zinc silicate [No. 148], point defect Ga_Si; the study of a defect (r2SCAN, against HSE06's band edges, with one trapped carrier's self-interaction removed); defect formation energy E_f (E_F at midgap, most favorable chemical potentials) 1.59 eV
epsilon-vanadyl phosphate [No. 9], point defect Pb_P; the study of a defect (r2SCAN, against HSE06's band edges); defect formation energy E_f (E_F at midgap, most favorable chemical potentials) 5.19 eV
PdGeS3 [No. 12], point defect Ge_S; the study of a defect (r2SCAN+rVV10, against HSE06's band edges); defect formation energy E_f (E_F at midgap, most favorable chemical potentials) 2.11 eV
Bi2TeO6 [No. 64], point defect Ca_Bi; the study of a defect (r2SCAN, against HSE06's band edges); defect formation energy E_f (E_F at midgap, most favorable chemical potentials) 1.08 eV
Ba3In2P4 [No. 15], point defect H_i; the study of a defect (r2SCAN+rVV10, against HSE06's band edges); defect formation energy E_f (E_F at midgap, most favorable chemical potentials) 0.93 eV
TiGeO4 [No. 65], point defect Rh_Ti; the study of a defect (r2SCAN, against HSE06's band edges); defect formation energy E_f (E_F at midgap, most favorable chemical potentials) 0.40 eV
Sb2AsS2 [No. 12], point defect Co_i; the study of a defect (r2SCAN+rVV10, against HSE06's band edges); defect formation energy E_f (E_F at midgap, most favorable chemical potentials) 1.87 eV; interstitial formation energy at mid-gap (elemental reference) 0.82 eV
CdSnAsP [No. 24], point defect C_i; the study of a defect (r2SCAN+rVV10, against HSE06's band edges); defect formation energy E_f (E_F at midgap, most favorable chemical potentials) 3.68 eV; interstitial formation energy at mid-gap (elemental reference) 3.68 eV
CdZn4Se4S [No. 44], point defect Ag_Cd; the study of a defect (r2SCAN, against HSE06's band edges, with one trapped carrier's self-interaction removed); defect formation energy E_f (E_F at midgap, most favorable chemical potentials) 0.22 eV
YNbO2(SeO3)2 [No. 64], point defect As_Se; the study of a defect (r2SCAN, against HSE06's band edges, with one trapped carrier's self-interaction removed); defect formation energy E_f (E_F at midgap, most favorable chemical potentials) 0.91 eV
lutetium gallium garnet [No. 230], point defect Ni_i; the study of a defect (r2SCAN, against HSE06's band edges); defect formation energy E_f (E_F at midgap, most favorable chemical potentials) 3.02 eV; interstitial formation energy at mid-gap (elemental reference) 3.02 eV
Ag2CdSnTe4 [No. 121], point defect F_i; the study of a defect (r2SCAN, against HSE06's band edges); defect formation energy E_f (E_F at midgap, most favorable chemical potentials) 0.84 eV; interstitial formation energy at mid-gap (elemental reference) -2.44 eV
Ba2SiTe4 [P21/m], interstitial N; the study of a defect (r2SCAN+rVV10, against HSE06's band edges); defect formation energy E_f (E_F at midgap, most favorable chemical potentials) 2.73 eV; interstitial formation energy at mid-gap (elemental reference) 0.63 eV
Cu2InGaTe2Se2 [No. 5], point defect Ca_i; the study of a defect (r2SCAN+rVV10, against HSE06's band edges); defect formation energy E_f (E_F at midgap, most favorable chemical potentials) 2.80 eV; interstitial formation energy at mid-gap (elemental reference) -0.99 eV
B1 zinc oxide, point defect N_i; the study of a defect (r2SCAN, against HSE06's band edges); defect formation energy E_f (E_F at midgap, most favorable chemical potentials) 5.29 eV; interstitial formation energy at mid-gap (elemental reference) 4.26 eV
Cu2HgSnSe2S2 [No. 5], point defect Pd_i; the study of a defect (r2SCAN, against HSE06's band edges); defect formation energy E_f (E_F at midgap, most favorable chemical potentials) 1.52 eV; interstitial formation energy at mid-gap (elemental reference) 0.86 eV